Computed values

## a single Au adatom on graphene under 1.5% of biaxial tension
transition-state theory on PBEsol with r²SCAN+rVV10's prefactor results
remark: the same calculation in r2SCAN+rVV10 missed its lab check on barriers; only a scale, as the barrier is under 3 kT
surface-diffusion hop rate per path, lowest-barrier direction, 25 °C: 1.5e+11 s⁻¹
surface-diffusion hop rate per path, lowest-barrier direction, 100 °C: 2e+11 s⁻¹
surface-diffusion hop rate per path, lowest-barrier direction, 250 °C: 2.7e+11 s⁻¹
surface-diffusion hop rate per path, lowest-barrier direction, 400 °C: 3.2e+11 s⁻¹